{"compound": "vanadium nitride V2N", "space_group": "I4_1/amd, #141", "system": "(110) slab, 4.2 Å film", "method": "DFT-PBEsol", "mean nearest-neighbour (NN) spacing [Å]": 1.886, "z_max − z_min of the slab's atomic positions [Å]": 2.866, "shortest interatomic distance [Å]": 1.840}